{"compound": "RbK2Bi", "space_group": "P-6m2", "system": "point defect Sr_K (next to 3 Bi and 6 K), 1 out of 12", "method": "MS1", "remark": "doubtful: the moment doesn't fit the electron count, so bands are partly filled on this k-mesh", "total magnetic moment per cell [Bohr magnetons]": 0.750, "maximum atom-resolved spin moment [Bohr magnetons]": 0.047}
{"compound": "Ag4CuIn3", "space_group": "P3m1", "method": "LDA", "remark": "doubtful: it includes the strain energy of another functional's geometry", "ΔHf [eV/atom]": 0.10}
{"compound": "NaLiZnTe2", "space_group": "P3m1", "method": "PET-MAD-S 1.6 (machine-learned potential)", "stiffness matrix element C44 [GPa]": 12.07, "Poisson's ratio (Voigt–Reuss–Hill average)": 0.250, "isotropic aggregate VP [km/s]": 3.291, "S-wave velocity of the polycrystalline material [km/s]": 1.900, "θD^el [K]": 212.0}
{"compound": "La3FeGa3Ge2", "space_group": "P31m", "system": "point defect H_i[0], supercell of 27 atoms", "method": "HSE06", "D(E) averaged from about 0.4 eV below to about 0.4 eV above EF [states/eV per atom]": 0.286, "spin polarisation of the electronic states near the Fermi level [%]": 19.53, "total magnetic moment per cell [Bohr magnetons]": 6.474, "maximum atom-resolved spin moment [Bohr magnetons]": 2.683}